First-principles data

Crystal; System; Method; Remark; Result
a-HfO₂ with OH coverage of 6.7 nm⁻²; "O atom (bonded to C and Si, and to Hf of the surface; one of 2 alike) of intact adsorbed Si(OEt)4, coverage 0.84 per nm²"; r²SCAN+rVV10; "one small patch, and a learned potential made the glass; a bond of the surface opens"; "O-C bond distance 1.45 Å; O-Si bond distance 1.72 Å; d(O–Hf_surf) 2.33 Å; vertical position with respect to the top non-H surface atom prior to adsorption -0.3 Å"
bare Mo(110); "O atom (in C8H10O2Ru; bonded to C, and to 2 Mo of the surface; one of 2 alike) of the adsorbed product of the step Ru(dmbd)(CO)3 → Ru(dmbd)(CO)2* + CO* (dmbd = 2,3-dimethylbutadiene), coverage 0.89 per nm²"; r²SCAN+rVV10; the product may have lower forms; "O-C bond distance 1.34 Å; length of the shortest bond from oxygen to surface molybdenum 2.17 Å; maximum bond length r_max(O–Mo_surf) 2.32 Å; vertical position with respect to the top non-H surface atom prior to adsorption 1.8 Å"
α-cristobalite SiO₂(101) surface with 2.4 OSi(CH3)3 and 2.4 OH groups per nm²; "O atom (in C2H4O; bonded to C, and to Si of the surface; accepting an H bond from O) of reacted MeCHO (turned into C3H7O (with CH3 from the slab, on Si)), coverage 0.61 per nm²"; r²SCAN+rVV10; "one of several forms of this termination; other products may be lower"; "O-C bond distance 1.44 Å; d(O–Si_surf) 1.66 Å; acceptor···H separation in the H bond accepted from O–H 2.03 Å; vertical position with respect to the top non-H surface atom prior to adsorption -1.1 Å"
4H-SiC; Fᵢ-Oᵢ associate, 4H polytype, charge -1, Cs symmetry; RPBE at r²SCAN's lattice; -; "length of the defect's O-C bond 1.439 Å; shortest F–Si bond length at the defect 1.880 Å"